CdZn2STe2 in Imm2 by HSE → volume 27.7 Å³/atom
Ba3ScTa2O9 in P-3m1, neutral antisite Ba on the Ta sublattice, supercell size: 30 atoms by r²SCAN → mean outward shift of the defect site's first shell of neighbours 0.303 Å, largest shift of a host atom 0.825 Å
MgCd2SnO4 in Amm2, neutral Mg interstitial, 32-atom cell, from the pure elements by PBEsol+D3(BJ) (remark: doubtful: it includes the strain energy of another functional's geometry) → defect formation energy -0.90 eV
V3Ru in Cmcm, (001) surface, 8.4 Å film by HSE → density of states within about 0.2 eV of the Fermi level 0.747 states/eV per atom
Nb2VAu(110) in P4/mmm, slab thickness = 6.8 Å by HISS → work function 4.35 eV
TaW2MoN4 in P-6m2, (11-20) surface, 7.1 Å film by HSE → computed band gap 0.00 eV
ordered Bi2Mo0.5W0.5O6 in Cm by PET-OMat-S+D3(BJ) (machine-learned potential) → volume 14.0 Å³/atom
ScZr3O in Pm-3m, Bi substituting for Sc, 1 in 8 by r²SCAN → density of states within about 0.4 eV of the Fermi level 0.908 states/eV per atom
Zr3VS8 in R-3m by PBEsol+SOC → net moment 0.08 μB/atom
Ni2H(10-10) in P-3m1, slab thickness = 10.9 Å by HSE12s (remark: doubtful) → work function 3.51 eV
Ra2TeH2 in I4/mmm by r²SCAN → volume 29.6 Å³/atom
MgAgInSe2S in Cm by r²SCAN → mean distance from Se to its 4 nearest neighbours 2.595 Å, mean distance from S to its 4 nearest neighbours 2.532 Å
V2MoMn in Fm-3m, substitutional Zn on the Mn site, 1-in-8 replacement by AM05 → density of states within about 0.4 eV of the Fermi level 0.725 states/eV per atom
HfNbMn2 in Fm-3m by SevenNet-0 (machine-learned potential) → lowest optical phonon at the zone centre (negative if imaginary) 142.2 cm⁻¹
FrTl3I4 in Cmmm, substitutional Mg on the Tl site (site 1 of 2), 1-in-12 replacement by BEEF-vdW → computed widest gap near the Fermi level 2.703 eV, computed gap between filled and empty levels 0.000 eV
Nb2Se3 in P3m1, freestanding sheet, 2L by rVV10 → cleavage energy 0.51 J/m2